Calculated properties

| compound | space group | theory | result |
|---|---|---|---|
| Sr2ScBiO6 | P4/mmm, tetragonal | DFT-PBE | density ρ 5.949 g/cc; mean nearest-neighbour distance 2.220 angstrom; lattice constant a 4.188 angstrom; c lattice constant 8.357 angstrom; average nearest-neighbor distance at the 6-coordinate Bi site 2.084 angstrom |
| Al4Sb3As | P-43m | DFT-PBEsol | density ρ 4.116 g/cc; mean nearest-neighbour distance 2.567 angstrom; lattice constant a 6.047 angstrom; average nearest-neighbor distance at the 4-coordinate Al site 2.620 angstrom |
| NbWSe4 | Cmmm, orthorhombic | DFT-PBEsol | density ρ 7.555 g/cc; mean nearest-neighbour distance 2.501 angstrom; lattice constant a 8.792 angstrom; unit-cell edge length b 8.860 angstrom; c lattice constant 3.344 angstrom; average nearest-neighbor distance at the 3-coordinate Se site 2.521 angstrom |
| Mg3CdF8 | C2/m | DFT-PBEsol | density ρ 3.894 g/cc; mean nearest-neighbour distance 2.009 angstrom; lattice constant a 9.396 angstrom; unit-cell edge length b 6.370 angstrom; c lattice constant 4.807 angstrom; conventional unit cell angle β 90.72 deg |